- amorphous WO3, OH coverage 4.1 nm⁻² (native WOx model), reaction HfI4 → HfI3* + I*, 1.46 nm² cell: r²SCAN+rVV10 (remark: not checked against measurements; one patch of a glass that a learned potential made) reaction energy to the adsorbed products, relative to the separated reactants -1.25 eV
- clean TiN(100), reaction MoO2Cl2 → MoO2Cl* + Cl* at a full inhibitor layer of bis(dimethylamino)dimethylsilane (bound by SiMe2(NMe2)2 → SiC4H12N* + C2H6N*; 1.1 per nm²), 1.78 nm² cell: rev-vdW-DF2//r²SCAN+rVV10 (remark: not checked against measurements; from a constrained structure, not a true saddle) apparent barrier (transition state vs. separated reactants) -2.96 eV, energy barrier with respect to the adsorbed state 0.43 eV, inhibitor-induced shift in transition-state energy (inhibited minus uninhibited surface, each at its best site) 0.29 eV
- amorphous mixed oxide of indium, gallium and zinc in the atomic proportions 2:1:1, O atom (bonded to 1 Ga and 2 Zn at 1.76 to 1.93 Å), defect-free, quenched sample 7: r²SCAN with semicore states (remark: such values missed their lab check; a learned potential made the glass) nuclear quadrupole coupling constant C_Q of ¹⁷O 4.70 MHz
- gas-phase reaction Zr(OMe)4 + H2S → Zr(OMe)3(SH) + MeOH: r²SCAN-D4//PBE0-D3(BJ) (remark: not checked against measurements) reaction enthalpy at 298 K 32.6 kJ mol⁻¹